{"formula": "PtAl₆Si₂", "sg": "No. 189", "xc": "r²SCAN", "theoretical density [g/cc]": 4.743, "⟨d_NN⟩ [Å]": 2.536, "unit-cell parameter a [Å]": 6.634, "unit cell dimension c [Å]": 3.795, "average Pt-site bond length (9 nearest neighbors) [Å]": 2.570}
{"formula": "AlIn₃AsSb₃", "sg": "No. 25", "xc": "HSE", "theoretical density [g/cc]": 5.319, "⟨d_NN⟩ [Å]": 2.676, "unit-cell parameter a [Å]": 4.467, "unit cell dimension b [Å]": 8.997, "unit cell dimension c [Å]": 6.305, "average In-site bond length (4 nearest neighbors) [Å]": 2.787}
{"formula": "NbTaCr", "sg": "No. 74", "xc": "r²SCAN", "theoretical density [g/cc]": 11.02, "⟨d_NN⟩ [Å]": 2.683, "unit-cell parameter a [Å]": 5.039, "unit cell dimension b [Å]": 5.426, "unit cell dimension c [Å]": 7.182, "average Cr-site bond length (6 nearest neighbors) [Å]": 2.559}
{"formula": "Sn₂SiGeO₈", "sg": "No. 119", "xc": "HSE", "theoretical density [g/cc]": 5.898, "⟨d_NN⟩ [Å]": 1.749, "unit-cell parameter a [Å]": 6.507, "unit cell dimension c [Å]": 6.199, "average Sn-site bond length (8 nearest neighbors) [Å]": 2.182}
{"formula": "HfTaSi", "sg": "Fmmm", "xc": "r²SCAN", "theoretical density [g/cc]": 12.58, "⟨d_NN⟩ [Å]": 2.655, "unit-cell parameter a [Å]": 5.131, "unit cell dimension b [Å]": 8.788, "unit cell dimension c [Å]": 9.079, "minimum distance from Ta to any other atom [Å]": 2.679}
{"formula": "Rh₂In₃", "sg": "No. 164", "xc": "r²SCAN", "theoretical density [g/cc]": 9.535, "⟨d_NN⟩ [Å]": 2.723, "unit-cell parameter a [Å]": 4.483, "unit cell dimension c [Å]": 5.505, "average Rh-site bond length (11 nearest neighbors) [Å]": 2.848}
{"formula": "BaRhAl₂", "sg": "No. 166", "xc": "r²SCAN", "theoretical density [g/cc]": 4.947, "⟨d_NN⟩ [Å]": 2.781, "unit-cell parameter a [Å]": 4.319, "unit cell dimension c [Å]": 18.34, "average Rh-site bond length (6 nearest neighbors) [Å]": 2.536}
{"formula": "HfPdSi", "sg": "No. 187", "xc": "r²SCAN", "theoretical density [g/cc]": 10.67, "⟨d_NN⟩ [Å]": 2.598, "unit-cell parameter a [Å]": 4.234, "unit cell dimension c [Å]": 3.139, "average Hf-site bond length (14 nearest neighbors) [Å]": 2.938}